DFT results

r2SCAN meta-GGA run on TiSn2Se6, ultrathin sheet, in-plane strain: +4%, biaxial finished: mean nearest-neighbour distance = 2.676 Å, z_max − z_min of the atomic positions = 3.064 Å, min. Ti–1NN distance = 2.627 Å, d_max from Ti to its first coordination shell = 2.649 Å
r2SCAN meta-GGA run on tetragonal Ni5AgSe (space group #123), at the lattice parameters of Pd5AgSe finished: mean nearest-neighbour distance = 2.644 Å, average distance from the Ni site to the atoms in its nearest-neighbour shell = 2.795 Å
r²SCAN+D3(BJ) run on triclinic C8H9N3O2Se2 (space group #2), at the lattice parameters of C8H9N3O2S2 finished: mean nearest-neighbour distance = 1.248 Å, average distance from the Se site to the atoms in its nearest-neighbour shell = 1.791 Å
DFT (PBEsol) run on tetragonal CaNi2Sb2 (space group #139), at the lattice parameters of SrNi2Sb2 finished: mean nearest-neighbour distance = 2.692 Å, ⟨d⟩ from the Ca site to its 18 NNs = 3.501 Å
r2SCAN meta-GGA run on Ca5B3O9F (space group Cm), +2.25% shear strain between [100] and [010] finished: mean nearest-neighbour distance = 1.690 Å, min. F–1NN distance = 2.365 Å, d_max from F to its first coordination shell = 2.458 Å
r²SCAN+rVV10 run on SnSb2Te4 (space group R-3m), +1.5% uniaxial strain along [1-100], other dimensions held finished: mean nearest-neighbour distance = 3.067 Å, min. Sb–1NN distance = 3.010 Å, d_max from Sb to its first coordination shell = 3.202 Å
HSE06 hybrid DFT run on trigonal Pb5MgSe3Te3 (space group #156), at the lattice parameters of Pb5CdSe3Te3 finished: mean nearest-neighbour distance = 3.095 Å, ⟨d⟩ from the Mg site to its 6 NNs = 2.906 Å
r²SCAN+rVV10 run on trigonal ZrSn2PtS8 (space group #156), under uniaxial strain of +3% in the [1-100] direction, other dimensions fixed finished: mean nearest-neighbour distance = 2.528 Å, min. S–1NN distance = 2.416 Å, d_max from S to its first coordination shell = 2.607 Å
HSE06 hybrid DFT run on monoclinic Ga2Al3AsSb4 (space group #8), under uniaxial strain of +2% in the [010] direction, other dimensions fixed finished: mean nearest-neighbour distance = 2.601 Å, min. Sb–1NN distance = 2.660 Å, d_max from Sb to its first coordination shell = 2.687 Å
HSE06 hybrid DFT run on tetragonal Sr4MgSe5 (space group #139), at the lattice parameters of Sr4MgS5 finished: mean nearest-neighbour distance = 2.851 Å, ⟨d⟩ from the Se site to its 6 NNs = 2.957 Å
DFT (PBEsol) run on Mg3PN3 (space group P63/mmc), on the lattice of Mg3BN3 finished: mean nearest-neighbour distance = 1.839 Å, ⟨d⟩ from the P site to its 2 NNs = 1.622 Å
r2SCAN meta-GGA run on CrCu3 (space group I4/mmm), on the lattice of CrAl3 finished: mean nearest-neighbour distance = 2.703 Å, ⟨d⟩ from the Cu site to its 12 NNs = 2.751 Å
DFT (PBEsol) run on hexagonal Mn4SnSb3 (space group #187), spin spiral with a rotation angle of 120° finished: mean nearest-neighbour distance = 2.666 Å
HSE06 hybrid DFT run on monoclinic barium bismuthate (space group #12), under uniaxial strain of +3% in the [001] direction, other dimensions fixed finished: mean nearest-neighbour distance = 2.270 Å, min. O–1NN distance = 2.114 Å, d_max from O to its first coordination shell = 2.344 Å
DFT (PBEsol) run on CoPd2 (space group Cmcm), spins up-down-up-down finished: mean nearest-neighbour distance = 2.607 Å
r2SCAN meta-GGA run on ZrW3CrN5 (space group R3m), on the lattice of ZrNb3CrN5 finished: mean nearest-neighbour distance = 2.108 Å, ⟨d⟩ from the W site to its 6 NNs = 2.213 Å
r2SCAN meta-GGA run on SnCd5SeTe5 (space group Pm), on the lattice of SnGe5SeTe5 finished: mean nearest-neighbour distance = 2.928 Å, ⟨d⟩ from the Cd site to its 6 NNs = 3.040 Å
r2SCAN meta-GGA run on rhombohedral Lu2CS (space group #166), at the lattice parameters of Y2CS finished: mean nearest-neighbour distance = 2.598 Å, ⟨d⟩ from the Lu site to its 6 NNs = 2.681 Å
r2SCAN meta-GGA run on monoclinic CoPdAu2Sn4 (space group #12), -2.4% biaxial strain in (100), no Poisson relaxation finished: mean nearest-neighbour distance = 2.615 Å, min. Au–1NN distance = 2.679 Å, d_max from Au to its first coordination shell = 2.863 Å
DFT (PBEsol) run on cubic MgFe3O4 (space group #221), 120° spin structure finished: mean nearest-neighbour distance = 2.122 Å
r2SCAN meta-GGA run on monoclinic MnCo4Ni (space group #10), at the lattice parameters of MnCo4Pd finished: mean nearest-neighbour distance = 2.510 Å, ⟨d⟩ from the Ni site to its 12 NNs = 2.592 Å
DFT (PBEsol) run on tetragonal MnIr4Al5 (space group #123), at the lattice parameters of MnCo4Al5 finished: mean nearest-neighbour distance = 2.444 Å, ⟨d⟩ from the Ir site to its 8 NNs = 2.483 Å
HSE06 hybrid DFT run on rhombohedral KTlBr2 (space group #166), at the lattice parameters of KTlI2 finished: mean nearest-neighbour distance = 3.565 Å, ⟨d⟩ from the Br site to its 6 NNs = 3.569 Å
r2SCAN meta-GGA run on VZn3 (space group P63/mmc), on the lattice of VAu3 finished: mean nearest-neighbour distance = 2.870 Å, ⟨d⟩ from the Zn site to its 12 NNs = 2.891 Å